DFT results

B in an interstitial site of the (112) symmetric tilt grain boundary about [1-10] in C11b WSi2, solute coverage of one atom per 0.82 nm² by DFT-PBEsol (remark: not checked against measurements) → E_seg at the most stable site, relative to a bulk WSi2 interstitial site (negative = bound) -1.99 eV